Calculated properties

G0W0 with the Wannier-Mott model (from r²SCAN) gives In4BaTe7 in Pmn21, No. 31 (remark: with the binding by the Wannier-Mott model) a calculated optical gap by G0W0 and the Bethe-Salpeter equation of 2.21 eV and an energy of the lowest direct exciton by G0W0 and the Bethe-Salpeter equation of 2.21 eV.